First-principles data

1. slab model of the monoclinic ZrO2 (-101) surface (P21/c, free-standing, 8 cation layers), NH groups replacing surface oxygen one for one, 1 per 35 Å² on each face: LDA on r2SCAN+rVV10 geometries (remark: not checked against measurements; sensitive to the arrangement of H) absolute vacuum-level difference between the two surfaces 0.00 eV
2. freestanding (100)-oriented HfO2 thin film 8 cation layers thick, cut from the ferroelectric orthorhombic Pca2_1 phase, polar axis ∥ c, double-sided H2O adsorption at 2 per 25 Å² per face: HSE06 on r2SCAN+rVV10 geometries (remark: not checked against measurements; sensitive to the arrangement of H) absolute vacuum-level difference between the two surfaces 0.01 eV, ionisation potential shift relative to the clean slab (measured from the bulk valence band maximum, averaged over the two faces) -1.81 eV
3. slab model of the monoclinic Hf0.5Zr0.5O2 (100) surface (P21/c, free-standing, 6 cation layers), layered Hf/Zr ordering, 1 adsorbed NH3 per face, 27 Å² surface cell: r2SCAN+rVV10 (remark: not checked against measurements; sensitive to the arrangement of H) absolute vacuum-level difference between the two surfaces 0.00 eV, ionisation potential shift relative to the clean slab (measured from the bulk valence band maximum, averaged over the two faces) -2.01 eV